Calculated properties

r2SCAN+rVV10 run on CaPtN (No. 131) finished: volume = 16.6 Å³/atom
AM05 run on AgTlGeCl6 (No. 149) finished: volume = 29.1 Å³/atom
B1WC run on ScInSe2 (No. 194) finished: volume = 24.3 Å³/atom
SOGGA run on Hf3TiCN3 (No. 221) finished: volume = 11.1 Å³/atom